Task: estimate the GGA-PBEsol result for a two-dimensional (2D) nanosheet of tin selenide (isotropic in-plane strain of +1.5%).
Answer: lowest ω_opt(Γ) (< 0 if imaginary) 37.34 1/cm

Q: What does r2SCAN meta-GGA give for AgTaNbSb3 [I212121] (in the CuTaNbSb3 lattice)?
A: The computed band gap is 0.0 eV.

Task: estimate the HSE06 hybrid DFT result for Co2SeS [P-3m1].
Answer: DOS within ~0.4 eV of EF 0.395 states/eV per atom

Q: What does MS2 give for CaBiSeS [R3m]?
A: The computed band gap is 0.0 eV.

Q: What does HSE06 hybrid DFT give for a two-dimensional (2D) nanosheet of WSnSeS3 (in the WReSeS3 lattice)?
A: The E_vac − EF is 5.6 eV.

Task: estimate the HSE12s result for AlB2-type niobium diboride.
Answer: DOS within ~0.2 eV of EF 0.290 states/eV per atom and ⟨vF⟩ 9.798 10⁵ m/s

Q: What does MS-PBEl give for Ba2IrPtO6 [P-3m1]?
A: The DOS within ~0.2 eV of EF is 0.873 states/eV per atom.

Q: What does SevenNet-l3i5 (machine-learned potential) give for BiNiO3 [Pm-3m]?
A: The G_VRH is 71.07 GPa, the isotropic Young's modulus in the Voigt–Reuss–Hill (VRH) scheme is 187.9 GPa, the total-energy difference E − E_R-3c is 147.8 meV per atom, the Poisson's ratio (Hill) is 0.322, the aggregate compressional wave velocity VP is 5.331 km s⁻¹ and the aggregate shear-wave velocity VS is 2.732 km s⁻¹.

Task: estimate the GGA-PBEsol result for FeNi8Au2 [C2/m].
Answer: E_f 0.0 eV/atom

Task: estimate the r2SCAN meta-GGA result for Cu4Al [P213] (+3% equibiaxial strain in (001)) (remark: doubtful).
Answer: strain energy 10.36 meV per atom

Task: estimate the r2SCAN meta-GGA result for Ga3Y4BN8 [P3m1].
Answer: volume per atom 14 Å³/atom

Q: What does MACE-MPA-0 (machine-learned potential) give for SrMg6Zn4 [P-6m2]?
A: The G_VRH is 20.93 GPa, the isotropic Young's modulus in the Voigt–Reuss–Hill (VRH) scheme is 53.14 GPa, the elastic stiffness constant C11 is 59.70 GPa, the elastic stiffness constant C12 is 26.90 GPa, the elastic stiffness constant C13 is 25.75 GPa and the elastic stiffness constant C33 is 70.25 GPa.